Calculated properties

## pristine (100) surface of TiN, reaction AlH3(NMe3) → AlH3* + NMe3* (AlH3(NMe3) = trihydrido(trimethylamine)aluminium) at a full inhibitor layer of butanethiol (bound by BuSH → C4H9S* + ½ H2; 5.6 per nm²), 1.78 nm² cell
optB88-vdW//r2SCAN+rVV10 results
remark: not checked against measurements; from a constrained structure, not a true saddle; the inhibitors move aside, over an unknown barrier; the reference layer relaxed to a lower form
transition-state energy relative to the separated reactants: 4.39 eV
Ea from the adsorbed state: 4.79 eV
transition-state destabilization by the inhibitor (positive if raised), inhibited minus uninhibited surface at their respective best sites: 5.80 eV

## clean (111) facet of Cu, reaction Ru(EtCp)(dmpd) → Ru(dmpd)* + EtCp* (Ru(EtCp)(dmpd) = (2,4-dimethylpentadienyl)(ethylcyclopentadienyl)ruthenium) at a full inhibitor layer of butanethiol (bound by BuSH → C4H9S* + ½ H2; 6.1 per nm²), 1.48 nm² cell
rev-vdW-DF2//r2SCAN+rVV10 results
remark: not checked against measurements; a surface atom is drawn up, over an unknown barrier; from a constrained structure, not a true saddle; its electronic state is in doubt
transition-state energy relative to the separated reactants: 3.80 eV
Ea from the adsorbed state: 4.20 eV
transition-state destabilization by the inhibitor (positive if raised), inhibited minus uninhibited surface at their respective best sites: 3.30 eV

## amorphous HfO2 with 6.7 OH per nm², reaction Si(nPr)Cl3 → Si(nPr)Cl2* + Cl* (Si(nPr)Cl3 = trichloro(propyl)silane), 1.19 nm² cell
HSE06-D3(BJ)//r2SCAN+rVV10 results
remark: r2SCAN+rVV10 missed its lab check on barriers; a lower path may exist; one patch of a glass that a learned potential made; other bonds change too
transition-state energy relative to the separated reactants: -0.64 eV

## O-precovered Ru(0001) (θ = 0.25 ML, hcp hollows, 2×2 structure), reaction HfCl4 → HfCl3* + Cl* at a full inhibitor layer of butanethiol (bound by BuSH → C4H9S* + ½ H2; 5.7 per nm²), 1.76 nm² cell
rev-vdW-DF2//r2SCAN+rVV10 results
remark: not checked against measurements; the inhibitors move aside, over an unknown barrier; the top may be a constrained point on the way into the layer
transition-state energy relative to the separated reactants: 2.36 eV
Ea from the adsorbed state: 2.64 eV
transition-state destabilization by the inhibitor (positive if raised), inhibited minus uninhibited surface at their respective best sites: 4.26 eV

## bare Ir(111), reaction Ru(tmm)(CO)3 → C7H5O3Ru* + H* (by C-H scission; Ru(tmm)(CO)3 = tricarbonyl(trimethylenemethane)ruthenium) at a full inhibitor layer of (dimethylamino)trimethylsilane (bound by SiMe3(NMe2) → SiC5H14N* + ½ H2; 1.9 per nm²), less one molecule per cell,, 1.59 nm² cell
rev-vdW-DF2//r2SCAN+rVV10 results
remark: not checked against measurements; other bonds change too
transition-state energy relative to the separated reactants: -3.11 eV
transition-state destabilization by the inhibitor (positive if raised), inhibited minus uninhibited surface at their respective best sites: -0.83 eV
reaction energy to the adsorbed products, relative to the separated reactants: -3.52 eV

## clean (110) facet of W, reaction WOCl4 → WOCl3* + Cl* at a full inhibitor layer of butanethiol (bound by BuSH → C4H9S* + ½ H2; 6.1 per nm²), less one molecule per cell,, 1.48 nm² cell
optB88-vdW//r2SCAN+rVV10 results
remark: not checked against measurements; a lower path may exist; its electronic state is in doubt; the inhibitors move aside, over an unknown barrier; the reference layer relaxed to a lower form; the top may be a constrained point on the way into the layer
transition-state energy relative to the separated reactants: -1.50 eV

## clean (110) facet of Mo, reaction Ta(NtBu)(NMe2)3 → C10H26N4Ta* + H* (by C-H scission; Ta(NtBu)(NMe2)3 = (tert-butylimido)tris(dimethylamido)tantalum) at a full inhibitor layer of (dimethylamino)trimethylsilane (bound by SiMe3(NMe2) → SiC5H14N* + ½ H2; 2.0 per nm²), 1.54 nm² cell
r2SCAN+rVV10 results
remark: not checked against measurements
transition-state energy relative to the separated reactants: 0.59 eV
Ea from the adsorbed state: 1.26 eV
transition-state destabilization by the inhibitor (positive if raised), inhibited minus uninhibited surface at their respective best sites: 4.09 eV

## amorphous MoO3 with 4.1 OH per nm² (a model of molybdenum's native oxide), reaction Ru(EtCp)2 → C14H17Ru* + H* (by C-H scission, and then H2O leaves to the gas; Ru(EtCp)2 = bis(ethylcyclopentadienyl)ruthenium) at a full inhibitor layer of 3-hexyne (bound by hexyne + H* → C6H11*; 2.7 per nm²), less one molecule per cell,, 1.46 nm² cell
HSE06-D3(BJ)//r2SCAN+rVV10 results
remark: not checked against measurements; from a constrained structure, not a true saddle; one patch of a glass that a learned potential made
transition-state energy relative to the separated reactants: 0.45 eV
Ea from the adsorbed state: 1.29 eV
transition-state destabilization by the inhibitor (positive if raised), inhibited minus uninhibited surface at their respective best sites: 0.45 eV

## amorphous InGaZnO4 with 6.9 OH/nm², reaction MoF6 → MoF5* + F* (with one of the surface's O pulled off it and onto the Mo), 1.16 nm² cell
HSE06-D3(BJ)//r2SCAN+rVV10 results
remark: r2SCAN+rVV10 missed its lab check on barriers; an approximate top, which may be no true saddle; one patch of a glass that a learned potential made; other bonds change too; the saddle covers only part of the step; the saddle may be that of another motion; the slab has a lower form
transition-state energy relative to the separated reactants: -2.31 eV

## amorphous SiO2 with 4.1 OH/nm², reaction O-[C3H9Si]* + AlH3(NMe3) → O-AlH2(NMe3)* + [C3H9Si]H (AlH3(NMe3) = trihydrido(trimethylamine)aluminium) at a full inhibitor layer of (dimethylamino)trimethylsilane (bound by SiMe3(NMe2) + H* → SiC3H9* + C2H7N; 2.8 per nm²), less one molecule per cell,, 1.45 nm² cell
optB88-vdW//r2SCAN+rVV10 results
remark: not checked against measurements; from a constrained structure, not a true saddle; one patch of a glass that a learned potential made; the slab has a lower form
transition-state energy relative to the separated reactants: 0.30 eV
Ea from the adsorbed state: 1.13 eV

## amorphous Al2O3 with 7.2 OH/nm², reaction O-H* + MoO2(acac)2 → O-MoO2(acac)* + Hacac (MoO2(acac)2 = bis(acetylacetonato)dioxomolybdenum) at a full inhibitor layer of acetic acid (bound by AcOH + OH* → C2H3O2* + H2O; 5.4 per nm²), less one molecule per cell,, 1.11 nm² cell
optB88-vdW//r2SCAN+rVV10 results
remark: not checked against measurements; one patch of a glass that a learned potential made; the inhibitors move aside, over an unknown barrier; the reference layer relaxed to a lower form; the slab has a lower form
transition-state energy relative to the separated reactants: 0.99 eV
Ea from the adsorbed state: 2.44 eV
reaction energy to the adsorbed products, relative to the separated reactants: 0.88 eV
ΔEr for non-interacting reactants going to non-interacting products: -0.20 eV

## hydroxylated wurtzite ZnO(0001), with 5.6 bridging OH per nm², reaction [C4H9S]* + Ru(EtCp)2 → EtCp* + [C4H9S]Ru(EtCp) (Ru(EtCp)2 = bis(ethylcyclopentadienyl)ruthenium) at a full inhibitor layer of butanethiol (bound by BuSH + OH* → C4H9S* + H2O; 5.5 per nm²), less one molecule per cell,, 1.44 nm² cell
HSE06-D3(BJ)//r2SCAN+rVV10 results
remark: not checked against measurements; from a constrained structure, not a true saddle; the polar slab has an unscreened field
transition-state energy relative to the separated reactants: 5.04 eV
Ea from the adsorbed state: 5.61 eV